Crystal; Space group; Theory; Result
HMnO₂; Cmcm; revTPSS; "density of states within about 0.2 eV of the Fermi level 0.329 states/eV per atom; spin polarisation near the Fermi level 100 %; largest spin moment on one atom 3.789 μB"
ordered Hf₀.₅Ti₀.₅C; Pmmn; GGA-PBE; density of states within about 0.2 eV of the Fermi level 0.149 states/eV per atom